compound & space group & system & theory & result \\
\hline
skutterudite Ir₂Sn₃S₃ & - & - & r²SCAN & lattice thermal conductivity in its best direction at 300 K by the Boltzmann equation in r2SCAN 11.19 W/(m K) \\
CsYCdSe3 & Cmcm & - & r2SCAN+rVV10 & lattice thermal conductivity in its best direction at 300 K by the Boltzmann equation in r2SCAN 2.10 W/(m K) \\
Ga₂SbP & #122 & - & r²SCAN & lattice thermal conductivity in its best direction at 300 K by the Boltzmann equation in r2SCAN 29.30 W/(m K) \\
SnIn₂ZnO₆ & #146 & - & r²SCAN & lattice thermal conductivity in its best direction at 300 K by the Boltzmann equation in r2SCAN 7.03 W/(m K) \\
andalusite (Al₂SiO₅) & - & - & r2SCAN+rVV10 & lattice thermal conductivity in its best direction at 300 K by the Boltzmann equation in r2SCAN 16.31 W/(m K) \\
wolframite-type NbScO₄ & #13 & - & r²SCAN & lattice thermal conductivity in its best direction at 300 K by the Boltzmann equation in r2SCAN 10.44 W/(m K) \\
BeZnSe₂ & #122 & - & r²SCAN & lattice thermal conductivity in its best direction at 300 K by the Boltzmann equation in r2SCAN 18.15 W/(m K) \\
Bi2TeS2 & R3m & - & r2SCAN+rVV10 & lattice thermal conductivity in its best direction at 300 K by the Boltzmann equation in r2SCAN 2.12 W/(m K) \\
AgMgGaTe3 & Cm & - & r²SCAN & lattice thermal conductivity in its best direction at 300 K by the Boltzmann equation in r2SCAN 2.74 W/(m K) \\
Cd₂MgO₃ & #164 & temperature: 300 & r²SCAN & lattice thermal conductivity in its best direction at 300 K by the Boltzmann equation in r2SCAN 6.54 W/(m K); mean lattice thermal conductivity with one isotope of each element at 300 K by the Boltzmann equation in r2SCAN 6.46 W/(m K); share of the heat-carrying phonons' scattering that is by four-phonon collisions at 300 K by the Boltzmann equation in r2SCAN 7.5 %; free path beyond which half of the heat is carried at 300 K by the Boltzmann equation in r2SCAN 16.4 nm; lattice thermal conductivity along a at 300 K by the Boltzmann equation in r2SCAN 6.54 W/(m K); lattice thermal conductivity along b at 300 K by the Boltzmann equation in r2SCAN 6.54 W/(m K) \\
SnK₂Te₃ & #64 & - & r2SCAN+rVV10 & lattice thermal conductivity in its best direction at 300 K by the Boltzmann equation in r2SCAN 0.71 W/(m K) \\
spinel Ga₂ZnO₄ & #227 & - & r²SCAN & lattice thermal conductivity in its best direction at 300 K by the Boltzmann equation in r2SCAN 23.79 W/(m K) \\
Zn₂TeS & #160 & - & r2SCAN+rVV10 & lattice thermal conductivity in its best direction at 300 K by the Boltzmann equation in r2SCAN 10.72 W/(m K) \\
IrSbTe & P213 & - & r²SCAN & lattice thermal conductivity in its best direction at 300 K by the Boltzmann equation in r2SCAN 17.75 W/(m K) \\
CdNaSbS₃ & #15 & - & r²SCAN & lattice thermal conductivity in its best direction at 300 K by the Boltzmann equation in r2SCAN 1.15 W/(m K) \\
Zn₃HgSe₄ & #31 & - & r2SCAN+rVV10 & lattice thermal conductivity in its best direction at 300 K by the Boltzmann equation in r2SCAN 2.83 W/(m K) \\
coesite (SiO₂) & - & - & r²SCAN & lattice thermal conductivity in its best direction at 300 K by the Boltzmann equation in r2SCAN 11.65 W/(m K); rise in the lattice thermal conductivity in r2SCAN at 300 K with one isotope of each element 0.27 % \\
zinc-blende BeSe & - & - & r²SCAN & lattice thermal conductivity in its best direction at 300 K by the Boltzmann equation in r2SCAN 99.84 W/(m K); rise in the lattice thermal conductivity in r2SCAN at 300 K with one isotope of each element 138.7 % \\
AlHg₂AgTe₄ & #121 & - & r²SCAN & lattice thermal conductivity in its best direction at 300 K by the Boltzmann equation in r2SCAN 0.71 W/(m K) \\
Hf₇Ba₂O₁₆ & #148 & - & r²SCAN & lattice thermal conductivity in its best direction at 300 K by the Boltzmann equation in r2SCAN 6.01 W/(m K) \\
Zn₄Se₃S & #160 & - & r²SCAN & lattice thermal conductivity in its best direction at 300 K by the Boltzmann equation in r2SCAN 15.89 W/(m K) \\
Zn₂TeO₅ & #15 & - & r²SCAN & lattice thermal conductivity in its best direction at 300 K by the Boltzmann equation in r2SCAN 4.12 W/(m K) \\
ilmenite-type ZnTiO3 & R-3 & - & r²SCAN & lattice thermal conductivity in its best direction at 300 K by the Boltzmann equation in r2SCAN 6.54 W/(m K) \\
AlGaSb₂ & #115 & - & r2SCAN+rVV10 & lattice thermal conductivity in its best direction at 300 K by the Boltzmann equation in r2SCAN 43.21 W/(m K) \\